Simulation summary

r2SCAN+rVV10 run on trigonal SrZn2P2 (0001) with a cubic TiN (100) overlayer (remark: this method failed a lab check: work of separation) finished: W_sep = 0.825 J/m2
r2SCAN+rVV10 run on cubic Ge (111) with a cubic Mg2Si (111) overlayer finished: W_sep = 1.20 J/m2, shortest nearest-neighbour distance across the interface = 2.62 Å, interface dipole potential step ΔV = -1.69 eV
r2SCAN+rVV10 run on cubic CeO2 (111) with a rhombohedral InSe (0001) overlayer finished: W_sep = 0.416 J/m2, shortest nearest-neighbour distance across the interface = 3.39 Å, interface dipole potential step ΔV = -0.384 eV
r2SCAN+rVV10 run on trigonal Mg3Nb6O11 (10-10) with a tetragonal ZrO2 (101) overlayer finished: W_sep = 2.30 J/m2, shortest nearest-neighbour distance across the interface = 1.97 Å, interface dipole potential step ΔV = 0.0883 eV